Calculations on the surface reaction CH₂CHC(O)CHCCC_ads → CH₂CC(O)CHCCC_ads + H_ads on single-crystal Ir(211) with harmonic transition-state theory on optB88-vdW//rev-vdW-DF2 (remark: the same calculation in rev-vdW-DF2 missed its lab check on barriers; the barrier may be far too high, as the path may not begin at the reactant's lowest pose) yield a log10 of the forward rate constant in s⁻¹ (200 °C) of 6.1, a log10 of the forward rate constant in s⁻¹ (300 °C) of 7.5, a log10 of the forward rate constant in s⁻¹ (400 °C) of 8.4 and a log10 of the backward rate constant in s⁻¹ (300 °C, per site at unit coverages) of 6.6.
Calculations on H₂O* → OH* + H* on the Si-terminated TaSi₂(10-12) surface with harmonic transition-state theory on optB88-vdW//rev-vdW-DF2 (remark: the same calculation in rev-vdW-DF2 missed its lab check on barriers; the surface itself rearranges) yield a log10 of the forward rate constant in s⁻¹ (200 °C) of 9.4, a log10 of the forward rate constant in s⁻¹ (300 °C) of 9.8, a log10 of the forward rate constant in s⁻¹ (400 °C) of 10.1, a log10 of the backward rate constant in s⁻¹ (300 °C, per site at unit coverages) of 1.0 and a log10 of the reaction probability per collision from the gas (300 °C) of -2.0.